{"formula": "Re-substituted 2H-WSe2 (P63/mmc, 4.17% of W replaced, N_Re = 6.7×10²⁰ cm⁻³)", "case": "bulk layered crystal, periodic array of neutral dopants, at the undoped r2SCAN+rVV10 lattice, site symmetry mm2, no spin-orbit coupling", "xc": "TASK on r2SCAN+rVV10 geometries", "remark": "not checked against measurements; another form is close in energy, and other methods may prefer it", "computed mean energy of the majority-spin Re d level in the gap (above the valence band edge) [eV]": 0.94, "computed bottom of the majority-spin Re d level in the gap (above the valence band edge) [eV]": 0.73, "computed top of the majority-spin Re d level in the gap (above the valence band edge) [eV]": 1.03, "filling of the majority-spin Re d level in the gap [%]": 100, "share on Re of the majority-spin Re d level in the gap [%]": 33}